Calculations on the (100) face of orthorhombic BaPt3As in Cmcm, no. 63 (12.7-Å-thick slab) with r²SCAN yield a mean nearest-neighbour (NN) spacing of 2.566 Å, a film thickness t from the outermost nuclear positions of 11.37 Å and a shortest interatomic distance d_min of 2.356 Å.

With r²SCAN, we obtain for the (101) face of tetragonal Co4Pt3 in I4/mmm, no. 139 (7.9-Å-thick slab) a mean nearest-neighbour (NN) spacing of 2.440 Å, a film thickness t from the outermost nuclear positions of 6.991 Å and a shortest interatomic distance d_min of 2.312 Å.

With PBEsol, we obtain for a (110) film of Y3ScIn4 (about 10 Å thick, with Zn for the outermost In) a mean nearest-neighbour (NN) spacing of 3.015 Å, a thickness d from the bottommost to the topmost atom of 7.696 Å and a nearest-neighbour distance from a substitution site to the rest of the slab of 2.808 Å.

With HSE06, we obtain for the (001) face of monoclinic SrGeN2 in P21/c, no. 14 (13.1-Å-thick slab) a mean nearest-neighbour (NN) spacing of 1.985 Å, a film thickness t from the outermost nuclear positions of 12.12 Å and a shortest interatomic distance d_min of 1.777 Å.